First-principles data

When Cr₂GeS₄ in Ima2 is calculated with r2SCAN, the largest atom-resolved magnetic moment is 2.84 μB, the Js is 0.53 T and the min(E_non-FM) − EFM is 11 meV per magnetic atom.
When EuCN2 in Pnma is calculated with r²SCAN+rVV10, the ΔEf is -0.97 eV/atom.
We ran r2SCAN on ScNiGe in Pnma and found that its total magnetic moment per atom is 0.00 μB per atom.
We ran r²SCAN+U fit to orders, mean field on Ac₂NiMnO₆ in R3̄ and found that its mean-field Curie temperature from energy mapping is 496 K.
We ran the learned potential PET-MAD, at its own relaxed structure and not DFT's on AlRh₄S₈ in P3̄m1 and found that its volume after relaxation with a machine-learning potential only is 17.16 Å^3/atom, its MLIP formation energy of the MLIP-relaxed structure is -0.617 eV/atom and its energy relative to competing phases after MLIP-only relaxation is 118 meV/atom.
When Si₂O₃Br₂ in C2 is calculated with HSE06, the computed smallest direct band-gap energy Eg,dir is 6.35 eV.
When ZrNiAl-type LaPtSn is calculated with r2SCAN, the modulus of rigidity is 46.9 GPa and the E is 122 GPa.
When W₂IrC in P6̄m2 is calculated with PBE, the ΔEf is -0.17 eV/atom.